Simulation summary

[optB88-vdW//r2SCAN+rVV10] bare Ru(0001), H2O adsorbed on a full inhibitor layer of isopropanol (bound by iPrOH → C3H7O* + ½ H2; 3.8 per nm²), 1.57 nm² cell (remark: r2SCAN+rVV10 missed its lab check on layers' densities and losses; includes a rearrangement of the surface): E_ads of the molecule (negative = bound) = -0.52 eV
[r2SCAN+rVV10] NH2/H-terminated Si(100)-(2×1) (one of each per dimer, all NH2 on the same side of the dimer row), HfCl4 adsorbed, 1.18 nm² supercell (remark: not checked against measurements): E_ads of the molecule (negative = bound) = -1.83 eV
[r2SCAN+rVV10] bare W(110), bis(diethylamino)silane adsorbed on a full inhibitor layer of butanethiol (bound by BuSH → C4H9S* + ½ H2; 6.1 per nm²), less one molecule per cell,, 1.48 nm² cell (remark: not checked against measurements; the reference layer relaxed to a lower form): E_ads of the molecule (negative = bound) = -0.60 eV
[rev-vdW-DF2//r2SCAN+rVV10] a-SiO2 with a surface OH coverage of 4.1 per nm², bis(ethylcyclopentadienyl)ruthenium adsorbed on a full inhibitor layer of phenylphosphonic acid (bound by PhPO3H2 + OH* → PC6H6O3* + H2O; 3.4 per nm²), 1.45 nm² supercell (remark: not checked against measurements; one patch of a glass that a learned potential made; the slab has a lower form): E_ads of the molecule (negative = bound) = -0.61 eV